First-principles data

- ClCuLaO$_7$Sb$_2$ (P4/mmm, #123), under 3 GPa pressure: r2SCAN meta-GGA volume change -2.087 %
- Ti3MoPd2 (P-3m1), at 4 GPa: r2SCAN meta-GGA volume change -2.155 %
- ordered Sc$_{4.5}$Al$_{1.5}$N (P-3m1, #164), under 8 GPa pressure: r2SCAN meta-GGA volume change -7.285 %
- scandium hafnium nitride ScHfN (P-6m2, #187), under 5 GPa pressure: r2SCAN meta-GGA volume change -3.354 %
- molybdenum ruthenium iridium oxide MoRuIrO$_6$ (P-3m1, #164), under 2 GPa pressure: r2SCAN meta-GGA volume change -0.649 %
- manganese copper antimonide Mn$_2$Cu$_9$Sb (P4/mmm, #123), under 4.5 GPa pressure: DFT (PBEsol) volume change -3.018 %
- indium copper bismuth antimonide In$_2$Cu$_2$BiSb (P-4m2, #115), under 4 GPa pressure: r2SCAN meta-GGA volume change -5.029 %
- vanadium selenide V$_5$Se$_4$ (I4/m, #87), under 4 GPa pressure: r2SCAN meta-GGA volume change -3.191 %
- Li2TiF6 (P42/mnm), at 3 GPa: DFT (PBEsol) volume change -4.748 %
- CrGeAl2 (I4/mmm), at 15 GPa: DFT (PBEsol) volume change -10.13 %
- titanium chromium aluminum carbide TiCr$_2$AlC$_2$ (P6$_3$/mmc, #194), under 5 GPa pressure: DFT (PBEsol) volume change -2.785 %
- D022 NbPd3 (I4/mmm), at 2 GPa: r2SCAN meta-GGA volume change -0.891 %
- intermetallic PtFe$_6$Ni$_7$ (P4/mmm, #123), under 1.5 GPa pressure: r2SCAN meta-GGA volume change -0.730 %
- iridium aluminum oxide IrAlO$_4$ (I4$_1$md, #109), under 10 GPa pressure: r2SCAN meta-GGA volume change -3.517 %
- Ca4SnTe5 (I4/mmm), at 3 GPa: r2SCAN meta-GGA volume change -6.235 %
- C$_6$H$_{15}$N$_3$O$_7$ (P2$_1$, #4), under 3 GPa pressure: r2SCAN+D3(BJ) volume change -11.33 %
- C$_4$H$_8$N$_3$O$_4$As (P1, #1), under 1 GPa pressure: r2SCAN+D3(BJ) volume change -5.585 %
- W3VCrN5 (R3m), at 3 GPa: DFT (PBEsol) (remark: not the ground state) volume change -0.831 %
- Fe6CN2 (P-31m), at 15 GPa: DFT (PBEsol) volume change -5.332 %
- Mn (P6$_3$/mmc, #194), under 15 GPa pressure: r2SCAN meta-GGA volume change -4.336 %
- C$_4$NNb$_5$ (R-3m, #166), under 5 GPa pressure: r2SCAN meta-GGA volume change -1.556 %
- chalcopyrite BCuSe$_2$, under 6 GPa pressure: HSE06 hybrid DFT volume change -5.444 %
- cesium potassium indium bromide CsK$_2$InBr$_4$ (I4/mmm, #139), under 4 GPa pressure: HSE06 hybrid DFT volume change -16.84 %
- O$_2$SbTi$_3$ (P-3m1, #164), under 6 GPa pressure: r2SCAN meta-GGA volume change -3.253 %